Calculated properties

B3 aluminum monophosphide (-3% biaxial strain in the (111) plane) was studied in PET-OMAD-S (machine-learned potential), where its volume equals 19.6 Å³ per atom.
Within HSEsol, Ba6CoNi2Ge3 in Cm is found to have a net spin moment of 0.19 μ_B/atom.
La2InGa in P4/mmm was studied in DFT-PBEsol, where its lowest optical-branch frequency at the BZ center (negative for an imaginary mode) equals 75.62 cm⁻¹.
Within WC, La6LuScO2 in Fm-3m is found to have a calculated band-gap energy of 0.00 eV.
titanium(III) phosphide (TiP) in P-6m2 was studied in LAK, where its volume equals 16.2 Å³ per atom.
ordered Sc0.875Ga0.125N in P4/mmm (on the lattice of Sc7InN8) was studied in DFT-HSE06, where its calculated min. direct gap equals 1.084 eV.
Within rVV10, Te4AsP3Se2 in Cm (remark: doubtful: the cell and its end members may not have kept one structure) is found to have a mixing energy relative to Te2As2Se and Te2P2Se in the R-3m structure of -2.739 meV atom⁻¹.
Within OFR2, RbLiZnS2 (rubidium lithium zinc sulfide) in C2/c (+3% biaxial strain in the (100) plane) is found to have a volume of 22.3 Å³ per atom.
Within DFT-PBEsol, the Y-Cu-Ga compound Y2CuGa in P4/mmm is found to have an intrinsic resistivity at 300 K of 46.1 μΩ·cm.
Within DFT-r2SCAN, S1 Se1 Ti1 in Pnma is found to have a Hill shear modulus of 16.32 GPa, a Young's modulus (Voigt–Reuss–Hill average) of 41.22 GPa, a ν (Hill average) of 0.263, a longitudinal wave velocity of the polycrystalline aggregate of 3.543 km/s, a transverse wave speed cT in a polycrystalline solid of 2.010 km/s and a Debye temperature (elastic) of 238.3 K.
Within SCAN+rVV10, ordered Mg0.5Cd0.5Se0.5S0.5 in P1 (remark: doubtful) is found to have a directionally averaged hole effective mass (harmonic mean) of 0.574 m₀.
Within DFT-r2SCAN, the Ag-Cu compound Ag5Cu3 in P4/mmm (+0.75% uniaxial strain along [110]) is found to have a near-Fermi-level density of states (DOS, window half-width ≈ 0.2 eV) of 0.267 states/eV per atom.
monoclinic tungstia in P21/c was studied in PET-OMat-S (machine-learned potential) (remark: doubtful), where its lowest optical-branch frequency at the BZ center (negative for an imaginary mode) equals -85.01 cm⁻¹.
Within DFT-PBEsol, Al4 N3 P1 in Pm (+3% biaxial strain in the (001) plane, other dimensions held) is found to have an E_strained − E_unstrained of 23.56 meV atom⁻¹ and a half-trace of the in-plane stress tensor (compression negative) of 9.495 GPa.
Ca1 Ge2 Pt1 Si1 in I4mm (+2.4% biaxial strain in the (110) plane) was studied in SCAN, where its near-Fermi-level density of states (DOS, window half-width ≈ 0.2 eV) equals 0.295 states/eV per atom, its E_strained − E_unstrained equals 9.349 meV atom⁻¹ and its half-trace of the in-plane stress tensor (compression negative) equals 3.454 GPa.
CuZn2AlTe4 (copper zinc aluminum telluride) in I-42m was studied in DFT-PBEsol, where its Debye temperature (elastic) equals 233.8 K.